Calculated properties

* tetragonal Al5V2 [No. 127], +1% biaxial (001) strain at constant perpendicular cell length: rev-vdW-DF2 D(E) averaged from about 0.4 eV below to about 0.4 eV above E_F 0.601 states/eV per atom
* Zn3S2Se [P3m1], +1.2% biaxial strain in the (0001) plane: HSE06@PBE calculated band-gap energy 2.5 eV
* hexagonal sodium bromide [No. 194], initially wurtzite: PET-MAD-S 1.6 (machine-learned potential) G_VRH 4.56 GPa, E_Hill 12.55 GPa, relative energy E_rel vs. the CsCl-type polymorph -91.83 meV atom⁻¹, VRH Poisson's ratio 0.377; vs expt.: NaBr (Fm-3m): Young's modulus = 29 GPa; NaBr (NaCl structure, Fm-3m): Poisson's ratio = 0.264 (polycrystal, 298 K, Voigt-Reuss-Hill average of single-crystal constants, from single-crystal elastic constants); NaBr (rock salt, Fm-3m): shear modulus = 11.91 GPa (298 K, Hill average of single-crystal elastic constants, ultrasonic pulse)
* rhombohedral GaInS2 [No. 160]: LDA average electron effective mass 0.13 m_e